Calculated properties

Formula & Symmetry & Case & Functional & Result \\
\hline
Au & Fm-3m & Cd migration by the vacancy mechanism, on Au's site, paired with a vacancy of Au & r²SCAN & Bader charge of Cd (in the lowest state) 0.71 e; magnetic moment of Cd (in the lowest state) 0 μB; relaxation volume (in the lowest state) -5.0 Å³; shortest Cd-Au distance (in the lowest state) 2.85 Å \\
monoclinic ZrO2 & P2_1/c & Cl substitutional on O adjacent to a Sr substitutional on Zr, charge -2, spin 1/2, on the O site with 3 Zr at a mean 2.09 Å, about C1 symmetry, nucleus: O with 4 Zr at 2.14 to 2.30 Å, 3.75 Å from the atom with the most spin & DD-PBE0 on HSE06 geometries & isotropic ¹⁷O hyperfine coupling a -0.73 MHz; axial ¹⁷O hyperfine coupling b (A∥ = a + 2b) -2.26 MHz; quadrupole coupling eQVzz/h of ¹⁷O -0.45 MHz; net spin on the atom (in its Voronoi cell) 0.022 electrons \\